VWAl intermetallic [P3m1, No. 156] was studied in MACE-MPA-0 (machine-learned potential) (remark: without LO-TO splitting), where its top zone-centre optical mode equals 320 cm^-1.

TiCoNi2Al4 intermetallic [P4/mmm, No. 123] was studied in r2SCAN+rVV10, where its density of states N(E) averaged over approximately EF ± 0.4 eV equals 0.532 states/eV per atom.

A neutral N_i center in YCu3Al2 intermetallic [P6/mmm, No. 191] (36 atoms per supercell, pure elements as reference) was studied in DFT-PBEsol, where its defect formation energy equals -0.78 eV.

A 2D slab of HfSnS4 (hafnium tin sulfide) [Pmc21, No. 26] (1L) was studied in vdW-DF-cx (remark: doubtful: it includes the strain energy of another functional's geometry), where its ΔHf equals -1.04 eV/atom.

A neutral Li interstitial in Zr3GeO8 [I-42m] (24-atom cell, from the pure elements) was studied in MACE-MPA-0 (machine-learned potential), where its defect formation energy equals -0.37 eV.

A Li_Bi center (site 2 of 2) in GeBi4Te7 [P-3m1, No. 164] (25% Li substitution) was studied in r2SCAN+rVV10, where its lattice parameter a equals 4.305 Å, its unit cell dimension c equals 22.92 Å, its mean distance between the dopant and its 6 nearest neighbours equals 2.881 Å and its per-atom volume change ΔV/V0 equals -8.401 %.

A (010) film of BaMgF4 (about 7 Å thick, with H for the outermost F) was studied in DFT (LDA), where its EA equals 2.52 eV.

Within DFT (r2SCAN), SrCa5SeTe5 [Cm, No. 8] is found to have a volume of 32.3 Å3/atom.

Pd2B (palladium boride) [Pnnm, No. 58] was studied in WC, where its density of states N(E) averaged over approximately EF ± 0.4 eV equals 0.269 states/eV per atom.

A 2D slab of NbAsSe5 was studied in DFT (r2SCAN), where its density of states N(E) averaged over approximately EF ± 0.4 eV equals 0.331 states/eV per atom.

The (100) surface plane of ordered In0.75Al0.25Sb [C2/m, No. 12] (t_film = 14.0 Å) was studied in hybrid DFT (HSE06), where its calculated bandgap energy equals 0.00 eV.

Within DFT-PBEsol, the (010) surface of MgCdSe2 [Cm] (6.4 Å film) is found to have an EA of 3.82 eV.

Within DFT (r2SCAN), the (100) surface plane of LaTi2Rh2 intermetallic [I4/mmm, No. 139] (t_film = 8.5 Å) is found to have a mean NN distance of 2.537 Å, a film thickness measured between the outermost atomic centers of 6.319 Å and a minimum atomic pair distance r_min of 2.350 Å.

Rb2TiBr2Cl4 [I4/mmm, No. 139] was studied in TASK (remark: doubtful), where its conduction-band effective mass equals 3.74 m₀.

Within DFT (LDA), the (110) surface of MgSbSe2Br [C2/m] (11.3 Å film) (remark: doubtful: it includes the strain energy of another functional's geometry) is found to have a surface energy per unit area of 0.40 J/m^2.

Within hybrid DFT (HSE06), the (100) surface of Pt5Cu [C2/m] (11.6 Å film) is found to have a calculated bandgap energy of 0.00 eV.

Within HISS, an Au_Ag center (next to 8 Ag, 2 In and 2 Sb) in Ag6InSb (silver indium antimonide) [P4/mmm, No. 123] (substituted fraction x = 1/24) is found to have a density of states N(E) averaged over approximately EF ± 0.4 eV of 0.220 states/eV per atom.

A sheet of ZrTeSe4 [C2/m] (1 layer) was studied in r2SCAN+D3(BJ), where its ionization potential (IP) equals 5.84 eV.

A thin (001)-oriented layer of V4Pd5 intermetallic (~7 Å thick) was studied in hybrid DFT (HSE06), where its E_vac − EF equals 4.25 eV.

A Mg_Ga center (next to 1 In and 3 Se) in ordered In0.5Ga0.5Se [P-6m2, No. 187] (substituted fraction x = 1/12) was studied in rVV10, where its substitution energy E_sub equals -0.43 eV.

Within r2SCAN+rVV10, a Mn_Pt center (site 3 of 3) in Pt5Pd2Zn intermetallic [Pbam, No. 55] (5% Mn substitution) (remark: doubtful) is found to have a total magnetization of the cell of 5.718 Bohr magnetons.

Within r2SCAN+SOC, a neutral Cu_Al center in Y2Cu7Al intermetallic [P-4m2, No. 115] (40-atom host supercell) is found to have a density of states N(E) averaged over approximately EF ± 0.4 eV of 0.486 states/eV per atom.

Within hybrid DFT (HSE06), the (110) surface of Mn2FePtNi2 [P4mm] (7.7 Å film) (remark: doubtful: the run may have ended in a false, metastable or unconverged electronic or spin state) is found to have a magnetization M of 2.29 μB per atom.

A neutral V_Na center (site 1 of 4) in Na4CoO4 (sodium cobalt oxide) [P-1, No. 2] (36-atom host supercell) was studied in hybrid DFT (HSE06) (remark: not the ground state), where its calculated largest energy gap near the Fermi level equals 2.063 eV, its calculated highest occupied to lowest unoccupied eigenvalue gap equals 0.000 eV, its total magnetization of the cell equals 19 Bohr magnetons and its maximum atom-resolved spin moment equals 3.194 Bohr magnetons.

Within PBEsol+DMFT, a neutral Ti_Sr center in Sr2ZrTiO6 (strontium zirconium titanium oxide) [C2/m, No. 12] (30-atom host supercell) is found to have a maximum dynamically screened moment of a d shell in the paramagnetic state of 0.985 Bohr magnetons and a largest instantaneous d-electron local moment of 1.373 Bohr magnetons.

Within DFT-PBEsol, the (11-20) surface plane of MgGeSb2 [P3m1, No. 156] (t_film = 8.9 Å) is found to have an EA of 4.62 eV.

Bi substituting for Se (site 1 of 2) in BeCdSe2 [Pna21] (1 in 16) was studied in DFT (r2SCAN), where its lattice parameter a equals 6.762 Å, its unit-cell edge length b equals 8.106 Å, its unit cell dimension c equals 6.619 Å, its mean distance between the dopant and its 2 nearest neighbours equals 2.464 Å and its per-atom volume change ΔV/V0 equals 2.008 %.

A 2D slab of Zr3S2Se3Te [Cm, No. 8] (1L) was studied in DFT (LDA) (remark: doubtful: it includes the strain energy of another functional's geometry), where its ΔHf equals -1.32 eV/atom.

A Sn_P center (site 2 of 6) in GaB2P3 [Cm, No. 8] (substituted fraction x = 1/12) was studied in DFT (r2SCAN), where its lattice parameter a equals 17.88 Å, its unit-cell edge length b equals 3.420 Å, its unit cell dimension c equals 5.795 Å, its mean distance between the dopant and its 4 nearest neighbours equals 2.296 Å and its per-atom volume change ΔV/V0 equals 2.811 %.

The (11-20) surface of Li2Nb2Se3S [P3m1] (6.9 Å film) was studied in DFT (r2SCAN), where its mean NN distance equals 2.496 Å, its film thickness measured between the outermost atomic centers equals 5.696 Å and its minimum atomic pair distance r_min equals 2.363 Å.

SrCo2GeN [Cmcm, No. 63] was studied in DFT (r2SCAN), where its ΔHf equals -0.38 eV/atom.

Within DFT (LDA), a Pt_Ge center in Hf4Co7Ge6 (hafnium cobalt germanide) [Im-3m, No. 229] (substituted fraction x = 1/12) (remark: doubtful: it includes the strain energy of another functional's geometry) is found to have a substitution energy E_sub of 0.82 eV.